one hydrogen atom introduced into the amorphous W64B20N16 structure, most favorable site in a single supercell, 1.87, 1.95 and 1.95 Å from nearby W atoms, zero-point energy not included
functional: PBEsol on rescaled r2SCAN geometries
remark: not checked against measurements; a learned potential made the glass
solution energy per atom at the most stable site relative to H2 gas: -0.25 eV

one carbon atom introduced into the amorphous Ta36Si14N50 structure, in one cell, at the most stable site, with nearby atoms Si 1.91, Ta 2.08, Ta 2.15, Ta 2.28 Å away, without zero-point energy
functional: PBEsol on rescaled r2SCAN geometries
remark: not checked against measurements; a cell of the glass isn't fully settled; a most stable site has a host atom moved to another place, and a lower one may have been missed; a learned potential made the glass
per-atom solution energy at the ground-state site, relative to diamond: 0.28 eV

one fluorine atom introduced into the amorphous Ta50Si20N30 structure, not ZPE-corrected, lowest-energy site of one cell, surrounding Ta atoms at 2.15, 2.27, 2.28 and 2.45 Å
functional: PBEsol on rescaled r2SCAN geometries
remark: not checked against measurements; a most stable site has a host atom moved to another place, and a lower one may have been missed; a learned potential made the glass
solution energy per atom at the most stable site relative to F2 gas: -3.04 eV

an extra H atom in amorphous Ti42C17N41, in one cell, at the most stable site, with nearby atoms C 1.10, N 2.11, N 2.48 Å away, without zero-point energy
functional: r²SCAN
remark: not checked against measurements; a learned potential made the glass
solution energy per atom at the most stable site relative to H2 gas: -0.54 eV

one oxygen atom introduced into the amorphous VN structure, begun with parallel moments, mean over cells, without zero-point energy
functional: RPBE on rescaled PBEsol geometries
remark: not checked against measurements; a most stable site has a host atom moved to another place, and a lower one may have been missed; the glass itself settled at a site, which makes this unsure; the magnetic state may change with the impurity at a site; a learned potential made the glass
energy change per atom on dissolving from triplet O2 gas into the most stable site: -2.73 eV

one hydrogen atom introduced into the amorphous W2C structure, ensemble average over cells, no zero-point contribution
functional: RPBE on rescaled r2SCAN geometries
remark: not checked against measurements; a learned potential made the glass
solution energy per atom at the most stable site relative to H2 gas: 0.08 eV

one fluorine atom introduced into the amorphous Ta50N32O18 structure, in one cell, at the most stable site, with nearby atoms Ta 2.09, Ta 2.12, Ta 2.23, O 2.40 Å away, without zero-point energy
functional: RPBE on rescaled r2SCAN geometries
remark: not checked against measurements; a learned potential made the glass
solution energy per atom at the most stable site relative to F2 gas: -3.36 eV

one fluorine atom introduced into the amorphous W4N structure, most favorable site in a single supercell, 2.08, 2.10 and 2.24 Å from nearby W atoms, zero-point energy not included
functional: RPBE on rescaled r2SCAN geometries
remark: not checked against measurements; the glass itself settled at a site, which makes this unsure; a most stable site has a host atom moved to another place, and a lower one may have been missed; a learned potential made the glass
solution energy per atom at the most stable site relative to F2 gas: -1.53 eV

one boron atom introduced into the amorphous Ta36Si14N50 structure, in one cell, at the most stable site, with nearby atoms N 1.44, N 1.52, N 1.53, Si 2.19, Ta 2.58, Ta 2.71, Ta 2.95 Å away, without zero-point energy
functional: r²SCAN
remark: not checked against measurements; a learned potential made the glass
per-atom solution energy at the ground-state site, relative to α-rhombohedral boron: -0.51 eV

one oxygen atom introduced into the amorphous Ni55W45 structure, one simulation cell, preferred (lowest-energy) site, with W at 2.06, 2.19, 2.21, 2.23, 2.46 Å, ZPE neglected
functional: RPBE on rescaled r2SCAN geometries
remark: not checked against measurements; the glass itself settled at a site, which makes this unsure; a cell of the glass isn't fully settled; a most stable site has a host atom moved to another place, and a lower one may have been missed; a learned potential made the glass
energy change per atom on dissolving from triplet O2 gas into the most stable site: -2.05 eV

an extra F atom in amorphous WSi2, in one cell, at the most stable site, with nearby atoms Si 1.68, Si 2.22, Si 2.74 Å away, without zero-point energy
functional: RPBE on rescaled r2SCAN geometries
remark: not checked against measurements; a cell of the glass isn't fully settled; a learned potential made the glass
solution energy per atom at the most stable site relative to F2 gas: -1.74 eV

an extra Cl atom in amorphous Ta50N32O18, in one cell, at the most stable site, with nearby atoms Ta 2.56, Ta 2.58, O 2.78, O 2.90, O 2.91, Ta 3.13 Å away, without zero-point energy
functional: r²SCAN
remark: not checked against measurements; a most stable site has a host atom moved to another place, and a lower one may have been missed; a learned potential made the glass
solution energy per atom at the most stable site relative to Cl2 gas: -1.96 eV